tetragonal K$_{2}$IrBr$_{6}$ by r2SCAN → net spin moment 0.00 μB per atom
rhombohedral CoPd in R$\bar{3}$m, no. 166 by r2SCAN → net spin moment 1.12 μB per atom [measured: CoPd (phase not stated): saturation moment per atom = 1.16 μB]